cubic Ag [Fm3̄m]; RPBE; density of states within about 0.2 eV of the Fermi level: 0.278 states/eV per atom; mean Fermi velocity: 14.07 10⁵ m/s
GaAlP2 [R3m]; SevenNet-0 (machine-learned potential); bulk modulus: 78 GPa
hexagonal Ca₂GeO₄ [P6₃mc]; DFT (PBEsol); formation energy: -2.34 eV per atom
Zn2SSe [P-4m2], -1.5% biaxial strain in the (110) plane; PBE+D3(BJ); hole mass (harmonic mean over directions): 0.322 m_e; energy relative to the unstrained cell: 2.508 meV/atom; mean in-plane stress, positive in tension: -1.272 GPa
cubic CaZrPt₄ [F4̄3m]; DFT (PBEsol); density: 14.29 g/cm³; mean distance to the nearest neighbour: 2.805 Å; lattice constant a: 7.511 Å; mean distance from the Ca site to its 16 nearest neighbours: 3.148 Å
WCl6 [Im-3m], +1% biaxial strain in the (001) plane, other dimensions held; hybrid DFT (HSE06); calculated smallest direct gap: 2.779 eV
orthorhombic RuRhCo₆ [Pmm2], shear strain of +5.4% between the [010] and [001] directions; DFT (r2SCAN); density of states within about 0.2 eV of the Fermi level: 0.956 states/eV per atom; spin polarisation near the Fermi level: -35.39 %; largest spin moment on one atom: 1.906 μB
monoclinic Ti₂SiO₆ [C2], under uniaxial strain of -1% in the [001] direction; DFT (PBEsol) (remark: doubtful); mean electron effective mass: 1.76 electron masses